Calculated properties

DFT (r2SCAN) gives cotunnite-type lead bromide (at p = 2 GPa) a shear modulus (Hill average) of 11.44 GPa, a Young's modulus (Hill average) of 30.98 GPa, a Poisson's ratio (Hill average) of 0.353, a longitudinal speed of sound in a polycrystal of 2.695 km/s and a transverse speed of sound in a polycrystal of 1.283 km/s.

MACE-MPA-0 (machine-learned potential) gives orthorhombic TiRuPdPt (Pmmm, No. 47) a shear modulus (Hill average) of 106.2 GPa, a Young's modulus (Hill average) of 274.0 GPa, a Poisson's ratio (Hill average) of 0.289, a longitudinal speed of sound in a polycrystal of 5.337 km/s, a transverse speed of sound in a polycrystal of 2.905 km/s and an elastic Debye temperature of 392.5 K.

PET-OMat-S+D3(BJ) (machine-learned potential) gives SrCa2As2 (P-3m1) a shear modulus (Hill average) of 21.96 GPa, a Young's modulus (Hill average) of 55.47 GPa, an elastic constant C11 of 72.83 GPa, an elastic constant C12 of 31.09 GPa, an elastic constant C13 of 29.16 GPa and an elastic constant C33 of 42.05 GPa.

PET-OMAD-S (machine-learned potential) gives rhombohedral La$_{3}$Zn$_{3}$SiGe$_{2}$ (R32, No. 155) a shear modulus (Hill average) of 45.55 GPa, a Young's modulus (Hill average) of 113.3 GPa, a highest zone-centre vibration of the computed cell of 321.8 cm⁻¹, an energy of mixing from LaZnSi and LaZnGe in the P-6m2 structure of -1.850 meV/atom, a Poisson's ratio (Hill average) of 0.243 and a longitudinal speed of sound in a polycrystal of 4.525 km/s.

PET-OMAD-S (machine-learned potential) gives trigonal InGa$_{5}$As$_{6}$ (P31m, No. 157) a shear modulus (Hill average) of 34.88 GPa, a Young's modulus (Hill average) of 88.12 GPa, an elastic constant C11 of 111.1 GPa, an elastic constant C12 of 45.14 GPa, an elastic constant C13 of 28.47 GPa and an elastic constant C33 of 131.8 GPa.

MACE-MPA-0 (machine-learned potential) gives orthorhombic Hg$_{4}$CdSe$_{4}$Te (Imm2, No. 44) a shear modulus (Hill average) of 13.48 GPa, a Young's modulus (Hill average) of 36.22 GPa, a Poisson's ratio (Hill average) of 0.344, a longitudinal speed of sound in a polycrystal of 2.839 km/s, a transverse speed of sound in a polycrystal of 1.386 km/s and an elastic Debye temperature of 145.8 K.

PET-OMat-S (machine-learned potential) gives tetragonal La$_{5}$YAl$_{2}$C$_{2}$ (I4/mmm, No. 139) a shear modulus (Hill average) of 38.21 GPa, a Young's modulus (Hill average) of 93.83 GPa, a highest zone-centre vibration of the computed cell of 403.8 cm⁻¹, a Poisson's ratio (Hill average) of 0.228, a longitudinal speed of sound in a polycrystal of 4.548 km/s and a transverse speed of sound in a polycrystal of 2.700 km/s.

PET-MAD-S 1.6 (machine-learned potential) gives Cs2Cd2BrCl5 (Cm) a shear modulus (Hill average) of 10.68 GPa, a Young's modulus (Hill average) of 28.32 GPa, a Poisson's ratio (Hill average) of 0.326, a longitudinal speed of sound in a polycrystal of 3.162 km/s, a transverse speed of sound in a polycrystal of 1.606 km/s and an elastic Debye temperature of 172.5 K.

PET-OMAD-S (machine-learned potential) predicts that tetragonal Mg$_{2}$ScIn (P4/mmm, No. 123) has a shear modulus (Hill average) of 22.60 GPa, a Young's modulus (Hill average) of 59.26 GPa, an elastic constant C11 of 66.58 GPa, an elastic constant C12 of 62.28 GPa, an elastic constant C13 of 30.14 GPa and an elastic constant C33 of 92.59 GPa.

PET-MAD-S 1.6 (machine-learned potential) gives trigonal NaGaPH (P3m1, No. 156) a shear modulus (Hill average) of 29.00 GPa, a Young's modulus (Hill average) of 70.40 GPa, an elastic constant C11 of 122.0 GPa, an elastic constant C12 of 32.05 GPa, an elastic constant C13 of 15.10 GPa and an elastic constant C33 of 46.27 GPa.

PET-OMat-S (machine-learned potential) gives cubic Mn$_{2}$FeGe (F$\bar{4}$3m, No. 216) a shear modulus (Hill average) of 104.8 GPa, a Young's modulus (Hill average) of 270.1 GPa, an elastic constant C11 of 307.8 GPa, an elastic constant C12 of 165.5 GPa, an elastic constant C44 of 135.8 GPa and a Poisson's ratio (Hill average) of 0.289.

MACE-MPA-0+D3(BJ) (machine-learned potential) gives orthorhombic CaAl$_{2}$Te$_{2}$Se$_{2}$ (Pnc2, No. 30) a shear modulus (Hill average) of 17.74 GPa, a Young's modulus (Hill average) of 44.65 GPa, a Poisson's ratio (Hill average) of 0.259, a longitudinal speed of sound in a polycrystal of 3.547 km/s, a transverse speed of sound in a polycrystal of 2.024 km/s and an elastic Debye temperature of 221.1 K.

PET-OMat-S (machine-learned potential) gives InGa2PAs2 (I-4m2) a shear modulus (Hill average) of 33.68 GPa, a Young's modulus (Hill average) of 85.01 GPa, an elastic constant C11 of 109.9 GPa, an elastic constant C12 of 23.34 GPa, an elastic constant C13 of 44.51 GPa and an elastic constant C33 of 91.63 GPa.

SevenNet-0 (machine-learned potential) gives hexagonal Ni$_{3}$Ag$_{2}$Bi (P$\bar{6}$m2, No. 187) a shear modulus (Hill average) of 25.12 GPa, a Young's modulus (Hill average) of 69.29 GPa, an elastic constant C11 of 138.3 GPa, an elastic constant C12 of 87.66 GPa, an elastic constant C13 of 64.35 GPa and an elastic constant C33 of 153.3 GPa.

DFT (r2SCAN) gives trigonal ZrSn$_{2}$O$_{6}$ (P$\bar{3}$1m, No. 162) a shear modulus (Hill average) of 101.8 GPa, a Young's modulus (Hill average) of 261.4 GPa, an elastic constant C11 of 357.5 GPa, an elastic constant C12 of 161.5 GPa and an elastic constant C13 of 147.2 GPa.

PET-OMAD-S (machine-learned potential) gives hexagonal Ta$_{5}$NbC$_{6}$ (P$\bar{6}$2m, No. 189) a shear modulus (Hill average) of 129.1 GPa, a Young's modulus (Hill average) of 335.2 GPa, an elastic constant C11 of 409.6 GPa, an elastic constant C12 of 217.3 GPa, an elastic constant C13 of 164.0 GPa and an elastic constant C33 of 599.4 GPa.